formula; space group; functional; long-wavelength index of refraction; ε∞; refractive index at 589 nm; long-wavelength birefringence; refractive-index anisotropy at 589 nm; direct-transition absorption onset at α = 1 × 10⁴ cm⁻¹ [eV]
Ag2MgSnS4; P-42m; r2SCAN shifted to the HSE06 gap; 2.38; 5.69; 2.59; 0.099; 0.299; 1.62